DFT results

Task: estimate the r2SCAN on r2SCAN+rVV10 geometries result for a surface Al atom (bonded to 5 O; 1.5 Å below the adsorbate-free surface's top heavy atom) beside reacted SiMe2(NMe2)2 (split into C4H12NSi (on Al and O) and C2H6N (on Al)) on bare α-Al2O3(0001) (coverage 0.73 per nm²) (remark: other products may be lower).
Answer: Bader atomic charge q(Al) in the electronic ground state 2.50 e and Bader atomic charge q(Al) in the core-hole final state, hole charge counted 2.95 e